With Stillinger-Weber (force field), we obtain for HgZn2CdSeTe3 in Cm ((001)-plane biaxial strain: +2%, cell clamped out of plane) an E(ε) − E(0) of 8.269 meV atom⁻¹ and a half-trace of the in-plane stress tensor (compression negative) of 2.178 GPa.